Computed values

crystal; symmetry; functional; result
NiPt5Cu6; Immm; DFT (r2SCAN); "electric field gradient Vzz at Ni 3.97 ×10²¹ V/m²; (Vxx − Vyy)/Vzz at the Ni site 0.16; magnitude of e²qQ/h at the Ni site 15.6 MHz; highest NQR transition frequency for Ni 7.81 MHz"
scandium iridium antimonide (Sc₆IrSb₂); P6̄2m, hexagonal; DFT (r2SCAN); "electric field gradient Vzz at Ir 21.1 ×10²¹ V/m²; (Vxx − Vyy)/Vzz at the Ir site 0.00; magnitude of e²qQ/h at the Ir site 416 MHz; highest NQR transition frequency for Ir 208 MHz; electric field gradient Vzz at Sb -0.35 ×10²¹ V/m²"